DFT results

Calculations on a defect pair of N incorporated on the O sublattice and In incorporated on the Hf sublattice in monoclinic hafnium oxide (charge +1, spin 1/2, on the O site with 3 Hf at a mean 2.08 Å, about C1 symmetry, nucleus: Hf with 6 O at 2.05 to 2.24 Å and 1 N at 2.25 Å, 2.25 Å from the atom with the most spin) with HSE06 (remark: the isotropic part lacks core polarization) yield an isotropic ¹⁷⁷Hf hyperfine coupling a of -16.5 MHz and an axial ¹⁷⁷Hf hyperfine coupling b (A∥ = a + 2b) of -0.84 MHz.